Task: estimate the HSE06 result for magnesium orthotellurate (space group R3̄, No. 148).
Answer: phonon thermal conductivity in the direction of highest conductivity at 300 K from HSE06 Boltzmann transport calculations 7.48 W/(m·K)

Task: estimate the HSE06+D3 result for Sc2GeTe4 (space group R-3m) (temperature: 300).
Answer: phonon thermal conductivity in the direction of highest conductivity at 300 K from HSE06 Boltzmann transport calculations 4.05 W/(m·K), average lattice thermal conductivity without isotope scattering at 300 K from the Boltzmann transport equation using HSE06 3.33 W/(m·K), relative contribution of four-phonon processes to the scattering of heat-carrying modes at 300 K, from the Boltzmann transport equation with HSE06 11.9 %, cutoff MFP giving half of the total lattice thermal conductivity at 300 K by the BTE with the HSE06 hybrid functional 22.9 nm, a-axis lattice thermal conductivity at 300 K (BTE, HSE06) 4.05 W/(m·K) and lattice thermal conductivity along the b axis at 300 K from the Boltzmann transport equation with HSE06 4.05 W/(m·K)